First-principles data

Formula	Symmetry	Case	Functional	Remark	Result
Sr<sub>2</sub>CdAs<sub>2</sub>(1 0 0)	Cmc2<sub>1</sub>	4.4 Å film	DFT-HSE06	-	E<sub>vac</sub> − E<sub>VBM</sub> 3.43 eV
BaZnP	C2/m	-	r2SCAN+SOC	-	V/N 27.7 Å³ per atom
LaFeAl11	P-1	neutral La interstitial, 26-atom cell, from the pure elements	DFT-HSE06	doubtful: it includes the strain energy of another functional's geometry	E<sub>f</sub> 4.32 eV
In<sub>2</sub>Ga<sub>4</sub>N<sub>5</sub>As	P3	neutral vacant In site (4-fold site), 36-atom cell	vdW-DF	-	total spin moment per cell 3 Bohr magnetons; maximum site-projected spin moment 0.560 Bohr magnetons
MnRuSe<sub>2</sub>	P-4m2	free-standing 2D crystal, 3 layers	r2SCAN+D3(BJ)	doubtful	magnetic moment 0.51 Bohr magnetons per atom
LuCuAs<sub>2</sub>	P4/nmm	-	vdW-DF	-	electronic DOS in a window of about ±0.2 eV centered on the Fermi energy 0.198 states/eV per atom
Mo3RuFe8	P3m1	-	DFT-r2SCAN	doubtful	electronic DOS in a window of about ±0.4 eV centered on the Fermi energy 1.081 states/eV per atom; near-E<sub>F</sub> spin polarization -12.51 %; maximum site-projected spin moment 2.386 Bohr magnetons
V<sub>2</sub>Al<sub>3</sub>(0 0 1)	P4<sub>1</sub>32	6.6 Å film	DFT-PBEsol	-	WF 4.26 eV
ZrFe3Ge2	P63/mmc	neutral Ge vacancy, 36-atom cell, from the pure elements	DFT-r2SCAN	-	E<sub>f</sub> 1.88 eV
ordered Sn<sub>0.0625</sub>Si<sub>0.4375</sub>Ge<sub>0.5</sub>	Amm2	neutral Sn antisite on the Si site (site 2 of 4), 32-atom cell, from the pure elements	DFT-PBEsol	-	E<sub>f</sub> 0.29 eV
NiTa2F12	P-1	sheet, 2 layers	r2SCAN+rVV10	-	mean nearest-neighbour distance 1.907 Å; thickness between the outermost atoms 15.67 Å; mean layer spacing 8.279 Å
CuMoO4-III	P-1	H substituting for O (next to 1 Mo), 1 in 16	DFT-HSE06	not the ground state; doubtful: it includes the strain energy of another functional's geometry	ΔE<sub>sub</sub> 3.07 eV